crystal	space group	system	theory	remark	result
rocksalt MgO	-	substitutional osmium on the magnesium site, charge +1, spin 1/2, about D4h symmetry, nucleus: Os with 6 O at 2.07 to 2.14 Å, part of the defect and with the most spin	PBEsol on HSE06 geometries	-	net spin within the atom's Voronoi cell 0.720 electrons
the gas-phase ligand exchange Ir(hfac)(CO)2 + Al(CH3)3 → Ir(CH3)(CO)2 + Al(hfac)(CH3)2	-	hfac: hexafluoroacetylacetonate	transition-state theory with Eckart tunneling on ωB97M-V//ωB97X-D3(BJ)	not checked against measurements; overstated, as the saddle lies below the reactants; the pair may be trapped as a complex	log10 of the per-collision reaction probability at 100 °C in the high-pressure limit -7.5; log10 of the per-collision reaction probability at 200 °C in the high-pressure limit -7.3; log10 of the per-collision reaction probability at 300 °C in the high-pressure limit -7.1; log10 of the per-collision reaction probability at 400 °C in the high-pressure limit -6.9
polar orthorhombic (Pca21) Hf0.5Zr0.5O2 with Y on 6.25% of the cation sites and Ta on 6.25% of the cation sites	-	(001) film at +2% biaxial strain, one quasi-random Hf14Zr14Y2Ta2O64 cell, lowest unconstrained path found for polarization reversal in 32 formula units	HSE06 on r²SCAN+rVV10 geometries	-	theoretical bandgap (at the transition state) 5.42 eV
β-Si$_{3}$N$_{4}$	-	substitutional osmium on the silicon site, charge +2, spin 1, about Cs symmetry, nucleus: Si with 4 N at 1.71 to 1.80 Å, 3.26 Å from the atom with the most spin, mean of 2 alike	PBEsol on HSE06 geometries	the ground state is unsure	net spin within the atom's Voronoi cell 0.013 electrons
Re at an Ru site in a-Ru$_{37}$Ta$_{37}$N$_{26}$	-	mean over sites	RPBE on r²SCAN geometries	not checked against measurements; a learned potential made the glass; only 2 sites gave a value; sites were chosen for an easy hop of the host's atom	ΔE‡ for the hop into a neighboring Ru vacancy 1.39 eV
surface of amorphous HfO$_{2}$, initially bare, where 2.5 O per nm² are each replaced by 2 Br	-	recoil ejection of Hf from the surface, kick along the outward normal to the Hf atom, which has 3 Hf-O and 4 Hf-Br bonds to the surface and lies 1.62 Å below the highest atom, 1.19 nm² cell at 0 K, one trajectory after a recoil of 12.24 eV	r²SCAN molecular dynamics	may be off, as the trajectory didn't conserve energy well; a learned potential made the glass	potential energy gain after 15.48 fs 1.95 eV; potential energy gain after 32.93 fs 5.07 eV; potential energy gain after 53.93 fs 6.86 eV; potential energy gain after 86.93 fs 7.97 eV; potential energy gain after 143.93 fs 7.64 eV; potential energy gain after 275.92 fs 8.74 eV
clean InP(110) surface with an adsorbed Mn_3 cluster	-	unreacted with the surface	r²SCAN+rVV10	this method missed its lab check; an atom lies within the surface; rests on an intact structure that is metastable against reacting with the surface; the flat form isn't level	energy of the heaped or upright form relative to the flat-lying form -0.02 eV
SiHCl$_{2}$ on Ni/Si-terminated NiSi(111) with 8.6 preadsorbed CO per nm²	-	1.16 nm² cell	RPBE//rev-vdW-DF2	the same calculation in rev-vdW-DF2 missed its lab check on clean surfaces; the layer rearranges into a higher form than its reference, and a lower one may exist	formation energy relative to HCl(g), SiH$_{4}$(g) and H$_{2}$(g) -0.28 eV; change in E$_{ads}$ with respect to the pristine surface (positive = less strongly bound) 1.61 eV
CH$_{3}$CH(CH$_{3}$)OH* → CH$_{3}$C(CH$_{3}$)OH* + H* on Cp-precovered Mo(110) (2.3 Cp/nm²)	-	1.75 nm² cell	optB88-vdW//rev-vdW-DF2	the same calculation in rev-vdW-DF2 missed its lab check on clean surfaces' barriers; the clean surface's cell may differ in width	ΔΔE_TS (covered − clean, each vs. gas phase) 0.23 eV
cubic Y2O3	Ia-3	Al on Y's site, on the Y site with 6 O neighbours at a mean 2.28 Å, net spin 1 μB at charge +1 and 0 μB at charge 0	hybrid DFT (HSE06)	the carrier changes its orbital on the way; such barriers missed their lab check, and real ones can be far lower	ΔE$_{b}$ for electron capture, q = +1 (classical, from potential energy curves along the configuration coordinate) 2.45 eV
H interstitial in an amorphous In-Ge mixed oxide (In:Ge = 5:1 by moles of metal)	-	155-atom sample no. 5	HSE06 (relaxed in HSE06) + transition-state theory with r²SCAN prefactors	a learned potential made the glass; the activation energy is too high, to judge by measurements on In-Ga-Zn oxides	log10 of the defect diffusivity in cm²/s, charge +1, 100 °C -17.8; log10 of the defect diffusivity in cm²/s, charge +1, 200 °C -14.5; log10 of the defect diffusivity in cm²/s, charge +1, 300 °C -12.4; log10 of the defect diffusivity in cm²/s, charge +1, 400 °C -10.8
bare (0001)-oriented ruthenium surface	-	ordered monolayer of the thiol C6HF5S (R-SH → RS* + ½ H2, R = pentafluorophenyl), 2.65 molecules per nm², 1 per cell	rev-vdW-DF2	this kind of calculation missed its lab check; such tilts were far too large; a ring has leant over, and binds through its carbons	off-normal tilt of the molecular chains 66 °
Al-site P at the commensurate RuAl(110)/TaN(0001) heterointerface, with TaN in the WC structure type and Ta-terminated	-	one solute atom per 1.51 nm², matched at 6:10 surface cells, rotated by 24.7°, TaN strained by 1.6% and -0.5%	RPBE	the same calculation in r2SCAN missed its lab check; an idealized interface, with no sites tried inside the TaN; the conductor would break within itself first	Rice-Wang strengthening energy per solute atom (positive = strengthening, negative = embrittling), solute remaining on the TaN surface 1.25 eV
Cr→Al substitution (Cr in place of Al) at the Σ3 (111)[1$\bar{1}$0] symmetric tilt GB in CsCl-structure RhAl	-	substituting on the most open Al site, one solute atom per 0.61 nm²	DFT (r2SCAN)	not checked against measurements	E$_{seg}$ relative to a substitutional site in bulk RhAl (negative if bound) 0.14 eV
gas-phase silylation of the 1,5-cyclooctadiene complex Pt(CH$_{3}$)$_{2}$(cod) with SiHCl$_{3}$ to Pt(SiCl$_{3}$)(CH$_{3}$)(cod) + CH$_{4}$	-	cod: 1,5-cyclooctadiene	PW6B95-D3(BJ)//ωB97X-D3(BJ)	not checked against measurements	singlet TS enthalpy at 298 K with respect to the isolated reactants (step 2 of 2) 35.1 kJ/mol
hydroxylated α-Al2O3(1-102), with 4.1 terminal OH and 4.1 bridging OH per nm², after adsorbing 1.6 HF per nm²	-	reaction HF(g) → HF(surface, split or whole), 1.22 nm² cell	HSE06//r²SCAN+rVV10	not checked against measurements; the starting surface has a lower form	mean reaction energy between zero coverage and this coverage -2.29 eV; coverage-averaged reaction energy, 0.8 nm⁻² → this coverage -2.29 eV
ZB GaAs	-	iridium interstitial defect, charge +2, spin 1/2, about Cs symmetry, nucleus: Ga with 1 Ir at 2.43 Å, 3 As at 2.66 to 2.74 Å and 3 Ga at 2.67 to 2.70 Å, part of the defect, 2.43 Å from the atom with the most spin	r²SCAN on HSE06 geometries	-	net spin within the atom's Voronoi cell 0.003 electrons
α-cristobalite SiO$_{2}$ (101) with silanol number α$_{OH}$ = 4.9 nm⁻² (single silanols)	-	N atom (in C10H18HfNO; bonded to 2 C and Hf) of the adsorbed product of the step O-Hf(C5H5)(NMe2)2* + iPrOH → O-Hf(C5H5)(NMe2)(OiPr)* + HNMe2 (earlier: HfCp(NMe2)3 binds at O-H and loses NMe2 as HNMe2), coverage 0.61 per nm²	r²SCAN ΔSCF on r²SCAN+rVV10 geometries	not checked against measurements; the product may have lower forms	N 1s CLS referenced to N bonded to 2 C and Hf in free CpHf(NMe2)3, average of 3 like atoms 0.30 eV; initial-state part of the N 1s shift relative to N bonded to 2 C and Hf in gaseous HfCp(NMe2)3, a mean over 3 such atoms 0.81 eV; final-state contribution to the N 1s core-level shift vs. N bonded to 2 C and Hf in gas-phase HfCp(NMe2)3, averaged over 3 such atoms -0.51 eV
a-InGaZnO (In:Ga:Zn = 4:2:3)	-	O atom (neighbours Ga at 1.92 Å (which has 4 O), Zn at 1.94 Å (4 O), Ga at 1.98 Å (5 O), In at 2.63 Å (5 O); 3.35 Å from the defect) at an O vacancy (charge 0; the missing O was bonded to 2 In and 1 Ga; nearest metals Ga at 1.4 Å, In at 1.8 Å, In at 2.3 Å, Zn at 2.7 Å and Zn at 3.4 Å)	r²SCAN with half a core hole	such values missed their lab check; a learned potential made the glass	chemical shift of the O K absorption edge onset vs. the same atom with the defect absent -0.34 eV; shift in the center of gravity of the O K-edge absorption relative to the same atom without the defect 0.16 eV
amorphous In-Ga-Zn oxide (In:Ga:Zn = 2:1:3)	-	Ga atom (bonded to 5 O; 3.86 Å from the defect) at an O vacancy holding one H (charge -1; as H on metal; the missing O was bonded to 1 In and 3 Zn; nearest metals Zn at 2.0 Å, Zn at 2.2 Å, In at 2.2 Å, Zn at 2.4 Å and Zn at 3.2 Å)	HSE06 on r²SCAN geometries	such values missed their lab check; a learned potential made the glass; it may ionize in a larger cell; metals trap two of the electrons, and in HSE06 such forms are almost never as stable as charge +1	⁷¹Ga QCC (C_Q) -23.2 MHz
inward diffusion of Si at the Al/Ru-terminated RuAl(110) surface	-	1.3 Si atoms/nm², from its most stable site on the surface to that 2.15 to 4.3 Å deep	r²SCAN+rVV10 + harmonic transition-state theory on rescaled rev-vdW-DF2 geometries and vibrations	not checked against measurements; the slab may have a lower magnetic state; the saddle leads to a state with a displaced host atom	log₁₀[k(200 °C)/s⁻¹] -42.6; log₁₀[k(300 °C)/s⁻¹] -33.0; log₁₀[k(400 °C)/s⁻¹] -26.3
Co(CO)$_{4}$ on Al/Co-terminated CoAl(110) with 2.2 preadsorbed CH$_{3}$CH(CH$_{2}$)CH$_{3}$ per nm²	-	0.91 nm² cell	rev-vdW-DF2	it may split as it lands	nearest-neighbour distance from adsorbate Co to surface Co 2.50 Å; closest Co(ads)–Al(surf) contact 2.67 Å; closest C(ads)–Co(surf) contact 1.81 Å; largest Co-C bond length inside the adsorbate 2.02 Å; largest C-O bond length inside the adsorbate 1.19 Å
amorphous InGaO_x (In/Ga = 1/2)	-	O atom (bonded to 1 In and 2 Ga; 3.40 Å from the defect) at an O vacancy (charge +2; the missing O was bonded to 1 In and 2 Ga; nearest metals In at 2.4 Å, Ga at 2.5 Å, Ga at 2.6 Å, Ga at 2.8 Å and Ga at 3.2 Å)	DFT (r2SCAN)	such values missed their lab check; a learned potential made the glass; includes a lasting rearrangement of the glass	¹⁷O quadrupolar coupling constant C_Q 2.25 MHz; η (EFG) 0.19
galena (PbS)	Fm-3m	interstitial B, with the pure elements as reservoirs	hybrid DFT (HSE06)	a lower state may be missing; not checked against measurements	formation energy ΔE$_{f}$ with the Fermi level at the center of the bandgap 1.67 eV; defect charge state q (E$_{F}$ at midgap) 3 e; formation energy E$_{f}$ of the defect with charge +3 for a Fermi level at the top of the valence band 0.46 eV; formation energy E$_{f}$ of the defect with charge +1 for a Fermi level at the top of the valence band 2.01 eV